Calculated properties

[PET-MAD-S 1.6 (machine-learned potential)] Pb2HfNbO6 in P4mm, at 9 GPa: enthalpy relative to the P4/mmm phase = 7.02 meV atom⁻¹
[PW91] AlScN₂ in I4₁/amd, #141, pressurized to 9 GPa (remark: doubtful: it includes the strain energy of another functional's geometry): enthalpy relative to the P4/mmm phase = -56.81 meV atom⁻¹
[GGA-PBEsol] SnZrBa₂O₆ in Fm-3m, #225, pressurized to 8 GPa: enthalpy relative to the P4/mmm phase = -8.72 meV atom⁻¹
[GGA-PBEsol] TiZrMg₂O₆ in P4/mmm, #123, input structure: Cmmm, pressure: 5 GPa: enthalpy relative to the P4/mmm phase = 0.000 meV atom⁻¹